{"formula": "solid Cr(C4H6)(CO)4 (C4H6 has SMILES C=CC=C)", "case": "molecular crystal, space group P-1, 2 formula units per primitive cell", "xc": "rev-vdW-DF2", "⟨Cr–C⟩ [angstrom]": 2.055, "closest approach of oxygen and hydrogen atoms in different molecules [angstrom]": 2.42, "closest approach of oxygen and carbon atoms in different molecules [angstrom]": 3.08, "closest approach of carbon and hydrogen atoms in different molecules [angstrom]": 2.86, "closest approach of chromium and oxygen atoms in different molecules [angstrom]": 3.91}